DFT results

Q: What does r2SCAN meta-GGA give for NaLiF2 [I41/amd]?
A: The E_f is -3.03 eV per atom.

Q: What does r2SCAN meta-GGA give for Hf9Re4B [No. 194]?
A: The cell volume per atom is 18.7 A^3/atom.

Q: What does r²SCAN+U give for Sr2FeO3Cl [No. 107]?
A: The net magnetization is 0.00 μ_B/atom.

Q: What does r2SCAN meta-GGA give for SrLaZn2Sn2 [No. 164]?
A: The cell volume per atom is 27.4 A^3/atom.

Q: What does r2SCAN meta-GGA give for Sr2CrRuO6 [No. 36]?
A: The cell volume per atom is 12.3 A^3/atom.

Task: estimate the DFT (PBE) result for ScRu2Be3 [No. 191].
Answer: ρ_calc 5.93 g cm⁻³, cohesion energy 5.11 eV per atom and total density of states (TDOS) at EF 0.62 per eV per atom

Task: estimate the HSE06 hybrid DFT result for HgMn3Te4 [No. 121].
Answer: calculated smallest direct gap 2.11 eV

Task: estimate the DFT (PBE) result for Na3BO3 [No. 176].
Answer: incompressibility 46 GPa

Task: estimate the r2SCAN meta-GGA result for Sr6NiZnSn [No. 71].
Answer: E_f -0.22 eV per atom

Q: What does r2SCAN meta-GGA give for NaCaC2N [No. 6]?
A: The net magnetization is 0.00 μ_B/atom.

Q: What does r2SCAN meta-GGA give for KLiCoO2 [No. 14]?
A: The largest local moment is 2.25 Bohr magnetons, the magnetization is 0.00 T and the FM stabilisation energy against the most favourable competing order is -51 meV per magnetic atom.

Q: What does r2SCAN meta-GGA give for SrInCrO4 [Pnma]?
A: The spin polarisation of the current along its most favourable direction is 0.0 %, the maximum altermagnetic splitting ΔE_max is 0.00 eV, the average altermagnetic spin splitting is 0.000 eV and the altermagnetic (AM) stabilisation energy ΔE = min(E_non-AM) − min(EAM) is 0.0 meV per magnetic atom.